DFT results

formula  symmetry  method  calculated band-gap energy [eV]
FLiMgO$_{4}$S  P$\bar{1}$  HSE  8.24
AsCuKRb  P2$_{1}$/m  r²SCAN+rVV10  1.29
C$_{2}$H$_{6}$O$_{2}$S  Cmcm  r²SCAN+rVV10  6.85
Na2AgNiF6  P21/c  HSE  1.80
F$_{7}$LaTi  P2$_{1}$/c  HSE  6.72
Al$_{2}$Au$_{5}$Cd  Immm  r²SCAN  0.00
F$_{6}$IrLa  P$\bar{3}$1c  r²SCAN  3.00
Rb2TaSeCl5  I4mm  HSE  2.83
Cs$_{2}$O$_{5}$V$_{2}$  C2/m  HSE  3.18
C$_{6}$H$_{8}$CdI$_{2}$N$_{4}$  C2/c  HSE  4.43
NiRe2O8·4H2O  P-1  HSE  4.71
Ca3ZnO  Pm-3m  r²SCAN  0.00